Simulation summary

## Cd₂AuPuO₆ [C2/m]
r²SCAN shifted to the HSE06 gap results
refractive index n for 589 nm light polarised at 44° to the c axis: 2.00
n_b(589 nm): 2.13
principal refractive index at 589 nm (19° from a): 2.34

## TiIBr₂ [Amm2]
r²SCAN+U+rVV10 shifted to the HSE06 gap results
refractive index at 589 nm for light polarized along a: 2.45
n_b(589 nm): 2.31
refractive index n_c at 589 nm: 2.21

## C₆H₆O₆U [Pnnm]
r²SCAN+rVV10 shifted to the HSE06 gap results
refractive index at 589 nm for light polarized along a: 1.81
n_b(589 nm): 1.86
refractive index n_c at 589 nm: 1.67

## C₄H₅NO₃ [P2₁2₁2₁]
r²SCAN+rVV10 shifted to the HSE06 gap results
refractive index at 589 nm for light polarized along a: 1.70
n_b(589 nm): 1.59
refractive index n_c at 589 nm: 1.72

## PbAl₂Sb₂O₇ [R32]
r²SCAN shifted to the HSE06 gap results
refractive index for 589 nm light polarised normal to the c axis: 2.03
refractive index n_c at 589 nm: 1.94

## Ba₂FeScO₅ [Cmc2₁]
r²SCAN+U shifted to the HSE06 gap results
refractive index at 589 nm for light polarized along a: 2.05
n_b(589 nm): 2.02
refractive index n_c at 589 nm: 1.98

## δ-Ho₂S₃
r²SCAN shifted to the HSE06 gap results
refractive index n_c at 589 nm: 2.56
n_b(589 nm): 2.59
index of refraction for 589 nm light polarized perpendicular to the bc-plane: 2.61

## Sr₂GeSe₂S₂ [Ama2]
r²SCAN+rVV10 shifted to the HSE06 gap results
refractive index at 589 nm for light polarized along a: 2.44
n_b(589 nm): 2.33
refractive index n_c at 589 nm: 2.44

## YCuSc₄S₈ [R3m]
r²SCAN shifted to the HSE06 gap results
refractive index for 589 nm light polarised normal to the c axis: 2.86
refractive index n_c at 589 nm: 2.85

## karrooite (MgTi2O5) [Cmcm]
r²SCAN shifted to the HSE06 gap results
refractive index at 589 nm for light polarized along a: 2.16
n_b(589 nm): 2.20
refractive index n_c at 589 nm: 2.10
measured: refractive index 2.23 (at 589 nm, greatest principal value), refractive index 2.19 (at 589 nm, middle principal value)

## Ag₃PS₃ [C2/c]
r²SCAN shifted to the HSE06 gap results
refractive index n for 589 nm light polarised at 3° to the c axis: 2.74
n_b(589 nm): 2.78
n (λ = 589 nm, E nearly ⊥ bc): 2.80

## Cs6Au2HCl3 [C2/m]
r²SCAN+rVV10 shifted to the HSE06 gap results
n(589 nm, E ⊥ ab): 1.82
refractive index at 589 nm for light polarized along a: 1.83
n_b(589 nm): 1.83

## ZnAl₄As₄Se [R3m]
r²SCAN shifted to the HSE06 gap results
refractive index for 589 nm light polarised normal to the c axis: 2.99
refractive index n_c at 589 nm: 3.02

## In₇Se₁₀ [R32]
r²SCAN+rVV10 shifted to the HSE06 gap results
refractive index for 589 nm light polarised normal to the c axis: 2.84
refractive index n_c at 589 nm: 2.91

## Na₂Si₂O₅ [P2₁/c]
r²SCAN shifted to the HSE06 gap results
n_b(589 nm): 1.51
n (λ = 589 nm, E nearly ⊥ bc): 1.51
refractive index n for 589 nm light polarised at 6° to the c axis: 1.53
measured: refractive index 1.515 (monoclinic, at 589 nm, greatest principal value)

## Bi₂MgSe₄ [R3̄m]
r²SCAN+rVV10 shifted to the HSE06 gap results
refractive index for 589 nm light polarised normal to the c axis: 4.45
refractive index n_c at 589 nm: 4.20